{"formula": "(0001) WHgN2 surface", "sg": "P6_3/mmc, #194", "xc": "DFT (r2SCAN)", "surface energy [J m-2]": 0.87}
{"formula": "Sr2AsCl", "sg": "R-3m, #166", "xc": "r²SCAN+rVV10", "atomic volume [Å³/atom]": 30.6}
{"formula": "SnKAs", "sg": "P6_3mc, #186", "xc": "r²SCAN+rVV10", "formation enthalpy [eV per atom]": -0.50}
{"formula": "W5Li7O16", "sg": "Cm, #8", "xc": "DFT (r2SCAN)", "volumetric mass density [g/cm^3]": 6.82, "decomposition energy ΔE_d (compound minus competing phases) [meV atom⁻¹]": 88, "cohesive energy E_c [eV per atom]": 5.70}
{"formula": "V2O3F", "sg": "Cmcm, #63", "xc": "r²SCAN+U", "calculated energy band gap [eV]": 0.57}
{"formula": "(001) Ti2Ca3O7 surface", "sg": "Cmcm, #63", "xc": "DFT (r2SCAN)", "remark": "may be polar", "surface energy [J m-2]": 3.18}
{"formula": "In3GaSb4", "sg": "I-42m", "xc": "r²SCAN with independent particles and HSE06's gap, where absorption reaches 1 per μm", "photon energy at which the absorption coefficient reaches 1 μm⁻¹ [eV]": 0.77}
{"formula": "Ba2MnTe3", "sg": "Pnma", "xc": "Boltzmann equation in r²SCAN", "remark": "without scattering by spins", "lattice thermal conductivity anisotropy ratio κ_max/κ_min at 300 K (BTE, r2SCAN)": 1.84, "r2SCAN BTE phonon thermal conductivity κ_ph in the direction of poorest heat conduction at 300 K [W/mK]": 0.88, "κ_l,avg (300 K, phonon BTE, r2SCAN) [W/mK]": 1.15, "r2SCAN orientationally averaged lattice thermal conductivity κ_lat for 50 nm grains at 300 K [W/mK]": 0.8}
{"formula": "DySbO4", "sg": "P-1", "xc": "DFT (r2SCAN)", "remark": "4f moments left out", "net magnetic moment μ [μB per atom]": 0.00}
{"formula": "Sb3AsTe6", "sg": "Cm, #8", "xc": "r²SCAN+D4", "bulk modulus B_0 [GPa]": 27}
{"formula": "(102) AgBaSF surface", "sg": "P4/nmm, #129", "xc": "r²SCAN+rVV10", "E_vac − E_VBM [eV]": 4.21}
{"formula": "bromine nitrate", "sg": "P2_12_12_1, #19", "xc": "r²SCAN+D4", "remark": "with a line 65% as strong at 101 cm⁻¹", "position of the strongest Raman peak [cm-1]": 212}